Relaxed structures from a DFT study of interstitial Zn in GaAlSb2 (P-4m2)

They can include metastable forms and reference structures, such as a clean host or a free molecule. Learned potentials proposed many of the starting structures, and made any amorphous part.

A periodic cell (Al12Ga12Sb24Zn, charge +1, net moment 1 μB), relaxed in DD-RSH-CAM with forces of up to 0.11 eV/Å left:
49
Lattice="-4.3383 -8.6766 -6.1288 4.3383 -8.6766 6.1288 -8.6766 4.3383 6.1288" pbc="T T T"
Al -6.46 -6.491 -3.162
Al -2.232 -10.847 -3.084
Al -2.214 -6.51 -3.072
Sb -2.213 -13.019 -1.575
Sb -6.56 -8.673 -1.563
Sb -2.219 -8.682 -1.568
Sb -6.54 -4.322 -1.576
Sb -2.206 -4.335 -1.572
Zn -8.723 -6.575 -1.529
Ga -0.04 -12.994 -0.055
Ga -4.381 -8.663 -0.025
Ga -0.056 -8.678 -0.024
Ga -8.719 -4.267 0.039
Ga -4.364 -4.346 -0.023
Ga -0.049 -4.327 -0.015
Sb 0.025 -15.184 1.442
Sb -4.384 -10.841 1.487
Sb -0.05 -10.849 1.497
Sb -8.727 -6.553 1.512
Sb -4.368 -6.505 1.5
Sb -0.042 -6.508 1.493
Sb -4.383 -2.179 1.496
Sb -0.053 -2.168 1.516
Sb -8.716 -2.108 1.55
Al -6.533 -10.861 3.026
Al 2.106 -10.852 3.035
Al -2.221 -10.823 3.018
Al -6.531 -6.506 3.02
Al -2.202 -6.495 3.03
Al -6.527 -2.177 3.037
Al -2.23 -2.17 3.032
Al 2.088 -6.526 3.065
Sb -6.566 -8.684 4.522
Sb -2.209 -8.666 4.549
Sb -6.582 -4.345 4.544
Sb -6.557 -13.034 4.552
Sb 2.113 -8.696 4.57
Sb -2.218 -4.334 4.556
Sb -6.547 -0.009 4.566
Ga -4.398 -8.706 6.046
Ga -0.053 -8.7 6.1
Ga 4.283 -8.704 6.097
Ga -4.404 -4.4 6.052
Ga -0.045 -4.321 6.082
Ga -4.387 -0.173 6.212
Sb -4.444 -6.554 7.577
Sb -0.028 -6.502 7.602
Sb -4.402 -2.326 7.699
Al -2.281 -6.513 9.076
